First-principles data

When polar orthorhombic (Pca21) ZrO2 with Ge on 6.25% of the cation sites ((001) film at 0% biaxial strain, one quasi-random Zr30Ge2O64 cell) is calculated with r2SCAN+rVV10, the average volume per cation is 33.84 Å^3, the average anion off-centring along the polar direction, relative to the fluorite sites is 0.233 Å and the average in-plane stress (positive = tensile, negative = compressive) is 0.0 GPa.
We ran r2SCAN+rVV10 on Si-doped, O-deficient polar orthorhombic Pca2_1 HfO₂ with Si on 3.12% of cation sites and uncompensated vacancies on 1.56% of O sites (fully relaxed, one Hf₃₁SiO₆₃ SQS, uniform switching through the tetragonal P4_2/nmc structure) and found that its V‡ per cation site is 33.01 Å^3 and its calculated band gap (at the transition state) is 2.03 eV.
When monoclinic ZrO₂, space group P21/c, doped with aluminum (6.25% of cation sites) and containing 1.56% compensating oxygen vacancies (polar-phase (001) in-plane lattice, ε∥ = +3%, this phase in its lowest-energy epitaxial orientation, single quasirandom Zr₃₀Al₂O₆₃ supercell) is calculated with r2SCAN+rVV10, the average volume per cation is 35.39 Å^3 and the average in-plane stress (positive = tensile, negative = compressive) is 4.1 GPa.
When polar Pca2₁ ZrO₂ with cation-site fractions of 12.5% In and 12.5% Ta (zero stress, one Zr₂₄In₄Ta₄O₆₄ SQS supercell, coherent switching, oxygen moving across the cation planes, Pbcm pathway) is calculated with r2SCAN+rVV10, the V‡ per cation site is 32.96 Å^3 and the calculated band gap (at the transition state) is 4.08 eV.
When wurtzite Al₀.₇₅Sc₀.₂₅N in which Zn replaces 18.8% of the cations and 6.25% of the N sites are left vacant for charge compensation (zero stress, one Al₂₇Sc₁₂Zn₉N₄₅ special quasirandom structure (SQS)) is calculated with r2SCAN+rVV10, the average volume per cation is 23.42 Å^3, the c/a ratio is 1.546 and the u_avg (wurtzite internal parameter) is 0.4010.
When tetragonal P42/nmc HfO₂ with Gd substituting 12.5% of the cation sites and charge-compensating vacancies on 3.12% of the O sites (polar-phase (001) in-plane lattice, ε∥ = 0%, this phase in its lowest-energy epitaxial orientation, single quasirandom Hf₂₈Gd₄O₆₂ supercell) is calculated with r2SCAN+rVV10 (remark: the tetragonal cell is distorted, and is tetragonal only on average), the average volume per cation is 34.06 Å^3 and the average in-plane stress (positive = tensile, negative = compressive) is 0.7 GPa.
When wurtzite ZnO with Mg on 50% of the cation sites, with the dopants filling adjacent basal planes in turn (stress-free, Zn24Mg24O48 cell, lowest unconstrained path found for polarization reversal in 48 formula units) is calculated with r2SCAN+rVV10, the V‡ per cation site is 22.71 Å^3, the axial ratio c/a of the saddle-point configuration is 1.366 and the calculated band gap (at the transition state) is 2.32 eV.
We ran r2SCAN+rVV10 on Y,Ta co-doped antipolar orthorhombic Pbca Hf₀.₅Zr₀.₅O₂ with 3.12% Y and 3.12% Ta on the cation sites (zero stress, one Hf₁₅Zr₁₅YTaO₆₄ special quasirandom structure (SQS)) and found that its average volume per cation is 33.33 Å^3.
When polar orthorhombic (Pca21) Hf0.5Zr0.5O2 (stress-free, one quasi-random Hf16Zr16O64 cell) is calculated with r2SCAN+rVV10, the average volume per cation is 33.49 Å^3 and the average anion off-centring along the polar direction, relative to the fluorite sites is 0.288 Å.
We ran r2SCAN+rVV10 on wurtzite-structure GaN ((0001) film strained biaxially by +3%, single-domain switching through the nonpolar layered hexagonal structure) and found that its V‡ per cation site is 22.14 Å^3, its axial ratio c/a of the saddle-point configuration is 1.459 and its calculated band gap (at the transition state) is 1.99 eV.
When antipolar orthorhombic (Pbca) HfO2 with Sr on 3.12% of the cation sites and compensating vacancies on 1.56% of the O sites (clamped to the polar phase's (111) plane at +3% biaxial strain, in its own lowest orientation, one quasi-random Hf31SrO63 cell) is calculated with r2SCAN+rVV10, the average volume per cation is 34.48 Å^3 and the average in-plane stress (positive = tensile, negative = compressive) is 10.5 GPa.
We ran r2SCAN+rVV10 on La,W co-doped antipolar orthorhombic Pbca HfO₂ with 6.25% La and 3.12% W on the cation sites (zero stress, one Hf₂₉La₂WO₆₄ special quasirandom structure (SQS)) and found that its average volume per cation is 33.55 Å^3.